Simulation summary

crystal; symmetry; lab value; theory; remark; B0 [GPa]
MgAgInAl; Cm; -; GGA-PBEsol; -; 60
Be2GeSiP4; I-4; -; GGA-PBEsol; -; 94
BaTiMnBi2O; Pmmm; -; GGA-PBEsol; doubtful: it relaxed to a cell whose proportions differ from the given one's by over 8%; 64
CdB2GeO6; R-3; -; PET-OMat-S (machine-learned potential); -; 141
YNb2Al4; I4/mmm; -; MACE-MPA-0 (machine-learned potential); -; 113
BeNbOsGa; F-43m; -; GGA-PBEsol; -; 215
Ca2CrMoO8; I-4m2; -; GGA-PBEsol; -; 78
V2CGe; R3m; V2CGe (MAX phase, P63/mmc): bulk modulus 165 GPa; SevenNet-0 (machine-learned potential); -; 185
CaNiC; P42/mmc; -; HSE12s; -; 102
MgLaGa2; P4/mmm; -; optPBE-vdW; -; 49
LuZrN2; R-3m; -; MACE-MPA-0 (machine-learned potential); -; 213
Ca2MgVO4; Cmmm; -; GGA-PBEsol; not the ground state; 139